{"formula": "Cu3In", "sg": "Pmmn", "xc": "r2SCAN+SOC", "density of states within about 0.2 eV of the Fermi level [states/eV per atom]": 0.326}
{"formula": "ordered Mg0.25Cd0.75TiBi", "sg": "Amm2", "xc": "r2SCAN", "density [g/cm³]": 8.400, "mean distance to the nearest neighbour [Å]": 2.974, "lattice constant a [Å]": 6.192, "lattice constant b [Å]": 6.194, "lattice constant c [Å]": 14.32, "mean distance from the Ti site to its 12 nearest neighbours [Å]": 3.033}